Lu3V3Sb4 [I-43d] was studied in DFT-PBE, where its maximum atom-resolved spin moment equals 2.480 μB. TaRuO4 [Cmmm] was studied in DFT-PBEsol, where its density of states within about 0.2 eV of the Fermi energy equals 0.648 states/eV per atom, its DOS spin polarization near EF equals -23.38 % and its maximum atom-resolved spin moment equals 0.301 μB.